{"compound": "TiN(111) with a full NH adlayer extending the nitrogen sublattice", "system": "surface Ti atom (bonded to 5 N, and to N of the adsorbate; 1.1 Å below the adsorbate-free surface's top heavy atom; one of 2 alike) beside adsorbed atomic N, coverage 1.08 per nm²", "method": "PBEsol ΔSCF on r2SCAN+rVV10 geometries", "remark": "its lab check passed, but had no case like this; an idealized termination; its calibration, in a metal, may not carry over; a bond of the surface opens", "Ti 2p3/2 BE (vs. E_F, one-point calibration to experiment) [eV]": 454.68}